First-principles data

[SevenNet-l3i5 (machine-learned potential)] Mn2P2SeS5, atomically thin sheet (remark: not the ground state; doubtful: the cell and its end members may not have kept one structure): mixing energy relative to isostructural MnPSe3 and MnPS3 sheets = 4.592 meV atom⁻¹
[SevenNet-l3i5 (machine-learned potential)] Mn2P2Se5S, atomically thin sheet (remark: not the ground state; doubtful: the cell and its end members may not have kept one structure): mixing energy relative to isostructural MnPSe3 and MnPS3 sheets = 3.323 meV atom⁻¹